At the DFT (PBEsol) level, CoFe2Pd9 [P4/mmm, tetragonal] shows an a of 3.814 angstrom, a lattice constant c of 11.46 angstrom, a mass density of 11.24 g cm⁻³, a mean NN distance of 2.695 angstrom, a shortest Pd–neighbor distance in the first coordination shell of 2.693 angstrom and a longest center-to-vertex distance in the Pd coordination polyhedron of 2.710 angstrom.
At the SevenNet-0 (machine-learned potential) level, F4Gd3S2 [I4/mmm, tetragonal] shows a ΔHf of -3.20 eV/atom.
At the mBEEF level, F5O2Pd [P1, triclinic] (uniaxial strain ε = +2.4% along [001]) shows a near-Fermi-level density of states (DOS, window half-width ≈ 0.2 eV) of 0.705 states/eV per atom.
At the PBEsol+DMFT level, Cr2Al [I4/mcm] shows a maximum dynamically screened moment of a d shell in the paramagnetic state of 0.454 μB, a maximum instantaneous local moment of a d shell of 2.072 μB and a mass enhancement m*/m of 1.484.
At the PBEsol+DMFT level, Mn3FePd4 [P2/m] shows a maximum dynamically screened moment of a d shell in the paramagnetic state of 3.938 μB and a maximum instantaneous local moment of a d shell of 4.028 μB.
According to WC, AlLiSe2 [Pmm2, orthorhombic] (remark: doubtful: it includes the strain energy of another functional's geometry) has an energy relative to the I-42d ordering of 21.81 meV/atom.
At the DFT (PBEsol) level, In5B2P5As2 [Imm2] shows a ΔHf of 0.06 eV/atom.
According to r2SCAN meta-GGA, BaIn2O6Sn [R-3, rhombohedral] has a mass density of 5.727 g cm⁻³, a mean NN distance of 2.170 angstrom, an a of 5.562 angstrom, a lattice constant c of 18.89 angstrom and an average nearest-neighbor distance at the 6-coordinate Ba site of 2.730 angstrom.
According to PBEsol+DMFT, MoN4Ru2V [P-3m1, trigonal] has a maximum dynamically screened moment of a d shell in the paramagnetic state of 0.369 μB, a maximum instantaneous local moment of a d shell of 1.713 μB and a mass enhancement m*/m of 1.284.
At the r2SCAN meta-GGA level, Ag4AlCa5 [P4/mmm, tetragonal] shows a ΔHf of -0.26 eV/atom.
According to r2SCAN meta-GGA, Rh2NiCuAl4 [Amm2] (at 10 GPa) has an a of 4.139 angstrom, a unit cell dimension b of 5.650 angstrom, a lattice constant c of 8.364 angstrom, a mass density of 7.402 g cm⁻³ and a mean NN distance of 2.489 angstrom.
According to rev-vdW-DF2, S7TeW3Zr [P3m1, trigonal] (under biaxial strain of +0.8% in the (0001) plane) has a theoretical Eg of 0.00 eV.
According to rev-vdW-DF2, ZrWS3Se [Pm] (+4.5% uniaxial strain along [001], other dimensions held) has a near-Fermi-level density of states (DOS, window half-width ≈ 0.2 eV) of 0.625 states/eV per atom, an E_strained − E_unstrained of 17.37 meV/atom and a uniaxial normal stress (compression negative) of 5.884 GPa.
At the PBEsol+DMFT level, Fe5Ge [P-3m1, trigonal] (under biaxial strain of -0.5% in the (11-20) plane) shows a maximum dynamically screened moment of a d shell in the paramagnetic state of 2.249 μB and a maximum instantaneous local moment of a d shell of 2.555 μB.
According to r2SCAN meta-GGA, Pb3ZrTi2O9 [Pm] (+1.6% uniaxial strain along [001]) has a theoretical Eg of 2.46 eV.
At the DFT (PBEsol) level, Au4Eu2GaGe3 [P-4m2, tetragonal] shows a mean atomic volume of 20.2 Å3/atom.
According to PET-OMat-S (machine-learned potential), CrIr4V3Zr8 [Pm-3m, cubic] has a mean atomic volume of 17.7 Å3/atom.
According to ωB97X, Ca2O5Sc2 [Pbam, orthorhombic] (at p = 6 GPa) has a theoretical Eg^dir of 10.37 eV.
According to WC, FeGe2YZr [C2/m, monoclinic] (remark: doubtful: it includes the strain energy of another functional's geometry) has a ΔHf of -0.68 eV/atom.
According to PET-OMat-S (machine-learned potential), H6KMnNa [I-4m2, tetragonal] has a mean atomic volume of 13.4 Å3/atom.
According to DFT (PBEsol), As2HfSb2Zr3 [P3m1, trigonal] has a mean atomic volume of 21.5 Å3/atom.
According to DFT (PBEsol), Cd4Mg2SSe5 [P1, triclinic] (lattice parameters set to Mg2Hg4Se5S values) has a theoretical Eg of 1.09 eV.
At the r2SCAN meta-GGA level, Pb5SnS5Te [P3m1] shows a theoretical Eg^dir of 0.921 eV.
According to DFT-LDA, Cd3PbS3Se [P4/mmm, tetragonal] has a near-Fermi-level density of states (DOS, window half-width ≈ 0.2 eV) of 0.152 states/eV per atom.